First-principles data

## the reactant complex of the gas-phase reaction MoOCl4 + SiF(OSiH3)3 → MoOCl3F + SiCl(OSiH3)3, singlet; second reactant: a molecular model of a fluoride; surface modeled: silica
PBE0-D3(BJ)//ωB97X-D3(BJ) results
remark: not checked against measurements
enthalpy relative to the separated reactants at 298 K: -42.4 kJ/mol

## ZnH(C₂H₅)···BH₂CH₂CH₃ product complex formed by gas-phase ligand exchange between Zn(C₂H₅)₂ and BH₃, multiplicity: singlet
PBE0-D3(BJ)//ωB97X-D3(BJ) results
remark: not checked against measurements
enthalpy relative to the separated reactants at 298 K: -167.2 kJ/mol

## the reactant complex of the gas-phase ligand exchange MoCl5 + SiH3N(CH3)2 → Mo(N(CH3)2)Cl4 + SiH3Cl, doublet
ωB97M-V//ωB97X-D3(BJ) results
remark: not checked against measurements
enthalpy relative to the separated reactants at 298 K: -71.3 kJ/mol

## pre-reaction complex of the gas-phase protolysis MoF₆ + HN(CH₃)₂ → Mo(N(CH₃)₂)F₅ + HF, multiplicity: singlet
PBE0-D3(BJ)//ωB97X-D3(BJ) results
remark: not checked against measurements
enthalpy relative to the separated reactants at 298 K: -69.7 kJ/mol

## encounter complex of PtCl₂(CO)₂ and CH₃OH en route to the oxidative-addition product PtH(CH₃O)Cl₂(CO)₂ in the gas phase, multiplicity: singlet
PBE0-D3(BJ)//ωB97X-D3(BJ) results
remark: not checked against measurements
enthalpy relative to the separated reactants at 298 K: -23.4 kJ/mol

## product complex of the gas-phase reaction Hf(CH3)2Cp2 + Si(O)(OSiH3)3 → Hf(CH2)(CH3)Cp2 + Si(OH)(OSiH3)3, doublet; second reactant: a molecular model of a non-bridging oxygen, which is an Si-O radical; surface modeled: silica
PW6B95-D3(BJ)//ωB97X-D3(BJ) results
remark: not checked against measurements
enthalpy relative to the separated reactants at 298 K: -138.7 kJ/mol

## product complex of the gas-phase ligand exchange SiHCl3 + Al(N(CH3)2)3 → SiCl3N(CH3)2 + AlH(N(CH3)2)2, multiplicity: singlet
PBE0-D3(BJ)//ωB97X-D3(BJ) results
remark: not checked against measurements
enthalpy relative to the separated reactants at 298 K: -56.9 kJ/mol

## pre-reaction complex of the gas-phase ligand exchange RhCl(CO)₂ + BH₃ → RhH(CO)₂ + BH₂Cl, multiplicity: singlet
ωB97M-V//ωB97X-D3(BJ) results
remark: not checked against measurements
enthalpy relative to the separated reactants at 298 K: -99.9 kJ/mol

## ZnCl₂···CH₃OH precursor complex on the gas-phase protolysis pathway to Zn(CH₃O)Cl + HCl, multiplicity: singlet
ωB97M-V//ωB97X-D3(BJ) results
remark: not checked against measurements
enthalpy relative to the separated reactants at 298 K: -72.1 kJ/mol

## WF₆···N₂H₄ precursor complex on the gas-phase protolysis pathway to W(NH₂NH)F₅ + HF, multiplicity: singlet
r²SCAN-D4//ωB97X-D3(BJ) results
remark: not checked against measurements
enthalpy relative to the separated reactants at 298 K: -68.9 kJ/mol

## pre-reaction complex of the gas-phase ligand exchange RhCl₃ + AlI₃ → RhCl₂I + AlClI₂, multiplicity: singlet
PW6B95-D3(BJ)//ωB97X-D3(BJ) results
remark: not checked against measurements; a ground state's spin is unsure
enthalpy relative to the separated reactants at 298 K: -46.8 kJ/mol

## encounter complex of Ru(CO)₃ and H₂O en route to the oxidative-addition product RuH(OH)(CO)₃ in the gas phase, multiplicity: singlet
PBE0-D3(BJ)//ωB97X-D3(BJ) results
remark: not checked against measurements
enthalpy relative to the separated reactants at 298 K: -92.4 kJ/mol

## reactant complex of the gas-phase reaction MoH2Cp2 + Si(OH)4 → MoH2(OSi(OH)3)Cp + CpH, singlet; second reactant: a molecular model of a silanol, in a model with no Si-H; surface modeled: silica
PBE0-D3(BJ)//ωB97X-D3(BJ) results
remark: not checked against measurements
enthalpy relative to the separated reactants at 298 K: -40.6 kJ/mol

## pre-reaction complex for the gas-phase abstraction reaction MoO₂F₂ + CH₃ → MoO₂F + CH₃F, doublet state
r²SCAN-D4//ωB97X-D3(BJ) results
remark: not checked against measurements
enthalpy relative to the separated reactants at 298 K: -11.2 kJ/mol

## reactant complex of the gas-phase reaction Ru(EtCp)(dmpd) + C6H5OH → Ru(OC6H5)(dmpd) + EtCpH, singlet; second reactant: a molecular model of a phenolic hydroxyl; surface modeled: an oxidised carbon mask, or a resist; EtCpH: 1-ethylcyclopentadiene, dmpd: 2,4-dimethylpentadienyl
PBE0-D3(BJ)//ωB97X-D3(BJ) results
remark: not checked against measurements
enthalpy relative to the separated reactants at 298 K: -38.4 kJ/mol

## the reactant complex of the gas-phase protolysis AlCl3 + CH3CH(CH3)OH → Al(CH3CH(CH3)O)Cl2 + HCl, singlet
PW6B95-D3(BJ)//ωB97X-D3(BJ) results
remark: not checked against measurements
enthalpy relative to the separated reactants at 298 K: -140.8 kJ/mol

## entrance-channel complex of the gas-phase MoOCl₄ + C₆H₅OH → MoO(OC₆H₅)Cl₃ + HCl reaction, singlet; second reactant: a molecular model of a phenolic hydroxyl; surface modeled: an oxidised carbon mask, or a resist
ωB97M-V//ωB97X-D3(BJ) results
remark: not checked against measurements
enthalpy relative to the separated reactants at 298 K: -53.8 kJ/mol

## the product complex of the gas-phase reaction Zr(N(CH3)2)4 + HOSiH2OSiH2OH → Zr(OSiH2OSiH2OH)(N(CH3)2)3 + HN(CH3)2, singlet; second reactant: a molecular model of a pair of neighbouring silanols; surface modeled: silica
ωB97M-V//ωB97X-D3(BJ) results
remark: not checked against measurements
enthalpy relative to the separated reactants at 298 K: -199.4 kJ/mol

## reactant complex of the gas-phase reaction Si(CH3)3(NHSi(CH3)3) + Si(OH)(OSiH3)3 → Si(OH)(CH3)3 + Si(CH3)3(NHSi(OSiH3)3), singlet; second reactant: a molecular model of a lone silanol; surface modeled: silica
PBE0-D3(BJ)//ωB97X-D3(BJ) results
remark: not checked against measurements
enthalpy relative to the separated reactants at 298 K: -49.2 kJ/mol

## the product complex of the gas-phase ligand exchange MoCl5 + AlH3 → MoHCl4 + AlH2Cl, doublet
r²SCAN-D4//ωB97X-D3(BJ) (ωB97X-V for some structures) results
remark: not checked against measurements
enthalpy relative to the separated reactants at 298 K: -245.8 kJ/mol

## reactant complex of the gas-phase oxidative addition Rh(acac)(CO) + N2H4 → Rh(acac)(NH2)2(CO), singlet; acac: acetylacetonate
PW6B95-D3(BJ)//ωB97X-D3(BJ) results
remark: not checked against measurements
enthalpy relative to the separated reactants at 298 K: -159.5 kJ/mol

## product complex of the gas-phase ligand exchange Mo(N(CH3)2)4 + SiH2Cl2 → Mo(N(CH3)2)3Cl + SiH2ClN(CH3)2, multiplicity: singlet
PW6B95-D3(BJ)//ωB97X-D3(BJ) results
remark: not checked against measurements
enthalpy relative to the separated reactants at 298 K: -84.0 kJ/mol

## reactant complex of the gas-phase reaction Al(CH3CH(CH3)O)(CH3)2 + Si(OH)(NH2)3 → Al(OSi(NH2)3)(CH3)2 + CH3CH(CH3)OH, singlet; second reactant: a molecular model of a silanol on nitride; surface modeled: silicon nitride
PW6B95-D3(BJ)//ωB97X-D3(BJ) results
remark: not checked against measurements
enthalpy relative to the separated reactants at 298 K: -126.4 kJ/mol

## reactant complex of the gas-phase reaction Al(CH3CH(CH3)O)(CH3)2 + SiH3NHSiH3 → Al(N(SiH3)2)(CH3)2 + CH3CH(CH3)OH, singlet; second reactant: a molecular model of an imide bridge; surface modeled: silicon nitride
r²SCAN-D4//ωB97X-D3(BJ) results
remark: not checked against measurements
enthalpy relative to the separated reactants at 298 K: -71.6 kJ/mol

## pre-reaction complex of the gas-phase insertion SiH₂Cl₂ + SiH₂ → SiH₃SiHCl₂, multiplicity: singlet
PBE0-D3(BJ)//ωB97X-D3(BJ) results
remark: not checked against measurements
enthalpy relative to the separated reactants at 298 K: -48.9 kJ/mol

## an intermediate of the gas-phase ligand exchange RuCl2(CO)3 + BH3 → RuHCl(CO)3 + BH2Cl, singlet, with both the old and the new bonds
ωB97M-V//ωB97X-D3(BJ) results
remark: not checked against measurements
enthalpy relative to the separated reactants at 298 K: -177.0 kJ/mol

## the reactant complex of the gas-phase reaction Al(CH3)3 + SiH3OH → Al(OSiH3)(CH3)2 + CH4, singlet; second reactant: a molecular model of a lone silanol, in its smallest model; surface modeled: silica
ωB97M-V//ωB97X-D3(BJ) results
remark: not checked against measurements
enthalpy relative to the separated reactants at 298 K: -66.7 kJ/mol

## intermediate minimum on the potential energy surface for the gas-phase ligand exchange TiCl₄ + Al(C₂H₅)₃ → Ti(C₂H₅)Cl₃ + Al(C₂H₅)₂Cl, singlet, both breaking and forming bonds present
PW6B95-D3(BJ)//ωB97X-D3(BJ) results
remark: not checked against measurements
enthalpy relative to the separated reactants at 298 K: -67.0 kJ/mol

## intermediate minimum on the potential energy surface for the gas-phase ligand exchange Ta(CH₃)₃Cl₂ + AlH₃ → TaH(CH₃)₂Cl₂ + AlH₂(CH₃), singlet, both breaking and forming bonds present
r²SCAN-D4//ωB97X-D3(BJ) results
remark: not checked against measurements
enthalpy relative to the separated reactants at 298 K: -71.4 kJ/mol

## reactant complex of the gas-phase reaction Si(CH3)3(N(CH3)2) + Si(OH)(OSiH3)3 → Si(OH)(CH3)3 + Si(OSiH3)3(N(CH3)2), singlet; second reactant: a molecular model of a lone silanol; surface modeled: silica
ωB97M-V//ωB97X-D3(BJ) results
remark: not checked against measurements
enthalpy relative to the separated reactants at 298 K: -50.5 kJ/mol

## intermediate minimum on the potential energy surface for the gas-phase ligand exchange IrF₆ + BCl₃ → IrClF₅ + BCl₂F, quartet, whose only reacting bonds are the old Ir-F and the new B-F
PBE0-D3(BJ)//ωB97X-D3(BJ) results
remark: not checked against measurements; strong spin-orbit coupling is left out
enthalpy relative to the separated reactants at 298 K: 48.7 kJ/mol

## pre-reaction complex of the gas-phase ligand exchange PtCl₂(CO)₂ + BH₃ → PtHCl(CO)₂ + BH₂Cl, multiplicity: singlet
r²SCAN-D4//ωB97X-D3(BJ) results
remark: not checked against measurements
enthalpy relative to the separated reactants at 298 K: -39.9 kJ/mol